According to r²SCAN, interstitial Mg at the perfect 60° dislocation in Si (Fd-3m) (Burgers vector 1/2⟨110⟩, line along ⟨110⟩, glide plane (111), core structure: glide set, with a 5/7 ring and its core atoms paired along the line, one defect per 15.4 Å of line) (remark: not checked against measurements) has a charge transition level ε(+1/0) at the dislocation core, relative to the bulk VBM of 0.30 eV and a bulk defect level (+2/+1) above Ev of 0.58 eV. According to r²SCAN, interstitial Ni at the As-core 90° Lomer dislocation in GaAs (F-43m, cubic) (Burgers vector 1/2⟨110⟩, line along ⟨110⟩, glide plane (001), core structure: 5/7 ring, one defect per 16.0 Å of line) (remark: not checked against measurements; the crystal between the cell's cores is strongly sheared) has a bulk defect level (+1/0) above Ev of 0.17 eV. According to r²SCAN, interstitial cobalt atom at a 30° Shockley partial dislocation in Ge (Fd-3m, cubic) (Burgers vector 1/6⟨112⟩, line along ⟨110⟩, glide plane (111), core structure: glide set, with its core atoms paired along the line, one defect per 16.1 Å of line) (remark: not checked against measurements) has a charge transition level ε(+1/0) at the dislocation core, relative to the bulk VBM of 0.13 eV. According to r²SCAN, Si_C at a 60-degree perfect dislocation in C (Fd-3m, cubic) (Burgers vector 1/2⟨110⟩, line along ⟨110⟩, glide plane (111), core structure: glide set, with a 5/7 ring and its core atoms paired along the line, one defect per 10.1 Å of line) (remark: not checked against measurements) has a charge transition level ε(0/-1) at the dislocation core, relative to the bulk VBM of 2.95 eV. At the r²SCAN level, Si on As's site at the Al core of the 30° Shockley partial in AlAs (F-43m) (Burgers vector 1/6⟨112⟩, line along ⟨110⟩, glide plane (111), core structure: glide set, with its core atoms paired along the line, one defect per 16.1 Å of line) (remark: not checked against measurements; includes the potential of a charged line, which depends on the cell) shows a charge transition level ε(+1/-1) at the dislocation core, relative to the bulk VBM of 1.03 eV. At the r²SCAN level, interstitial hydrogen at the 90° Shockley partial with an antimony core in GaSb (F-43m, cubic) (Burgers vector 1/6⟨112⟩, line along ⟨110⟩, glide plane (111), core structure: glide set, with the double-period reconstruction, one defect per 17.3 Å of line) (remark: not checked against measurements; includes the potential of a charged line, which depends on the cell) shows a charge transition level ε(-1/-3) at the dislocation core, relative to the bulk VBM of 0.23 eV. At the r²SCAN level, germanium on the aluminum sublattice at the Sb-core 90° Shockley partial dislocation in AlSb (F-43m, cubic) (Burgers vector 1/6⟨112⟩, line along ⟨110⟩, glide plane (111), core structure: glide set, with the double-period reconstruction, one defect per 17.5 Å of line) (remark: not checked against measurements; includes the potential of a charged line, which depends on the cell) shows a charge transition level ε(+1/-1) at the dislocation core, relative to the bulk VBM of 0.34 eV, a charge transition level ε(-1/-2) at the dislocation core, relative to the bulk VBM of 0.61 eV and a charge transition level ε(-2/-3) at the dislocation core, relative to the bulk VBM of 0.71 eV. According to r²SCAN, Ge replacing Al at a screw-type threading dislocation with a c-type Burgers vector in AlN (P6₃mc, hexagonal) (b = [0001], line direction [0001], lowest-energy core found, one defect every 10.0 Å along the line) (remark: not checked against measurements) has a charge transition level ε(+1/-1) at the dislocation core, relative to the bulk VBM of 2.27 eV and a bulk defect level (+1/-1) above Ev of 4.15 eV. At the r²SCAN level, P on C's site at the threading edge (a-type) dislocation in SiC (P63mc) (4H polytype, Burgers vector 1/3⟨11-20⟩, line along [0001], glide plane (1-100), lowest core structure found, one defect per 10.1 Å of line) (remark: not checked against measurements) shows a charge transition level ε(+1/0) at the dislocation core, relative to the bulk VBM of 0.89 eV. At the r²SCAN level, a vacant P site at the In-core 30° Shockley partial dislocation in InP (F-43m, cubic) (Burgers vector 1/6⟨112⟩, line along ⟨110⟩, glide plane (111), core structure: glide set, with its core atoms paired along the line, one defect per 16.7 Å of line) (remark: not checked against measurements; includes the potential of a charged line, which depends on the cell) shows a charge transition level ε(+1/-1) at the dislocation core, relative to the bulk VBM of 0.80 eV. At the r²SCAN level, Ni substituting for Ga at the P core of the Lomer edge dislocation in GaP (F-43m, cubic) (Burgers vector 1/2⟨110⟩, line along ⟨110⟩, glide plane (001), core structure: 5/7 ring, one defect per 15.4 Å of line) (remark: not checked against measurements; the crystal between the cell's cores is strongly sheared) shows a bulk defect level (0/-1) above Ev of 0.47 eV and a bulk defect level (-1/-2) above Ev of 1.31 eV.